Calculated properties

We ran DFT-HSE06 on a Si vacancy near the interface of nitrided SiO₂ on the polar faces of 4H-SiC (5.8 Å into the 4H-SiC from interface 1, the Si face, (0001), of 4H-SiC against nitrided SiO2, at a site bonded to 4 C) (remark: one site in one model; shallow levels aren't counted; the defect moves or rebonds away from this site; includes a wider rearrangement of the stack) and found that its stable charge state q at E_F = E_V (4H-SiC) is 2 e and its q(E_F = E_C), 4H-SiC is -2 e.